{"compound": "Na2ScNpS4", "space_group": "P2/m, no. 10", "method": "DFT-r2SCAN", "effective mass of electrons along the crystallographic b axis [m_0]": 0.36, "conduction-band effective mass at 4° from the a axis [m_0]": 0.63, "me* at 4° from the ab-plane normal [m_0]": 1.2}
{"compound": "RaCr2(P2O7)2", "space_group": "P-1, no. 2", "method": "r²SCAN+U", "theoretical direct band gap [eV]": 3.61, "theoretical band-gap energy (incl. SOC) [eV]": 3.59}
{"compound": "Ni2PtAl", "space_group": "I-4m2, no. 119", "method": "DFT-r2SCAN", "bandwidth of hyperbolic dispersion [eV]": 0.00, "average interband dielectric loss factor ε″ over the 800–2500 nm band": 34}
{"compound": "C6H6Au2N4Sn", "space_group": "C2/c, no. 15", "method": "r²SCAN+rVV10", "enthalpy of formation [eV/atom]": 0.1}